DFT results

We ran DFT-LDA on Ta$_{2}$O$_{5}$ (space group Pmmn, no. 59) (remark: doubtful: it includes the strain energy of another functional's geometry) and found that its formation energy per atom is -3.17 eV per atom. In the lab, Ta2O5 (phase not stated) shows a formation enthalpy of -2100 kJ/mol (298 K).
When PtPdAu2 (space group P2/m) is calculated with GGA-PBE (remark: doubtful: it includes the strain energy of another functional's geometry), the formation energy per atom is 0.03 eV per atom.
When ScGe$_{2}$SbS$_{5}$ (space group P3m1, no. 156) is calculated with DFT-LDA (remark: doubtful: it includes the strain energy of another functional's geometry), the formation energy per atom is -0.80 eV per atom.
When HfTi5N6 (space group P-31m) is calculated with MACE-MPA-0 (machine-learned potential), the formation energy per atom is -1.50 eV per atom.
When WMo$_{2}$VSe$_{8}$ (space group Pmm2, no. 25) is calculated with GGA-PBE (remark: doubtful: it includes the strain energy of another functional's geometry), the formation energy per atom is -0.63 eV per atom.
When SnAl$_{6}$ (space group C2/m, no. 12) is calculated with GGA-PBE (remark: doubtful: it includes the strain energy of another functional's geometry), the formation energy per atom is 0.09 eV per atom.
We ran PET-OMAD-S (machine-learned potential) on ordered Ge$_{2.5}$Si$_{0.5}$N$_{4}$ (space group Pm, no. 6) and found that its formation energy per atom is -0.37 eV per atom.
We ran GGA-PBEsol on AgMoO$_{3}$ (space group Pm$\bar{3}$m, no. 221) and found that its formation energy per atom is -1.42 eV per atom.
We ran WC on cubic Laves phase LaPt$_{2}$ (remark: doubtful: it includes the strain energy of another functional's geometry) and found that its formation energy per atom is -1.06 eV per atom.
We ran DFT-LDA on PdNiGe$_{2}$ (space group Pmn2$_{1}$, no. 31) (remark: doubtful: it includes the strain energy of another functional's geometry) and found that its formation energy per atom is -0.40 eV per atom.
We ran rev-vdW-DF2 on ordered Sn$_{1.5}$Si$_{0.5}$C (space group P3m1, no. 156) and found that its formation energy per atom is 0.47 eV per atom.
When β-CuCl is calculated with PET-MAD-S 1.6+D3(BJ) (machine-learned potential), the formation energy per atom is -0.55 eV per atom. Experimentally, CuCl (F-43m) has a formation enthalpy of -32.6 kcal/mol (298 K).
When Mg$_{3}$Cd$_{3}$Mn$_{2}$O$_{8}$ (space group Pmm2, no. 25) is calculated with GGA-PBE (remark: not the ground state), the formation energy per atom is -1.68 eV per atom.
When Ir$_{2}$PtNiSi$_{4}$ (space group Pm, no. 6) is calculated with PW91 (remark: doubtful: it includes the strain energy of another functional's geometry), the formation energy per atom is -0.61 eV per atom.
When Nd$_{2}$Mo$_{2}$Fe$_{15}$ (space group R$\bar{3}$m, no. 166) is calculated with GGA-PBE, the formation energy per atom is 0.05 eV per atom.
When Ag$_{2}$As$_{2}$SnS$_{6}$ (space group P$\bar{3}$, no. 147) is calculated with rev-vdW-DF2 (remark: doubtful: it relaxed to a cell whose proportions differ from the given one's by over 8%), the formation energy per atom is -0.27 eV per atom.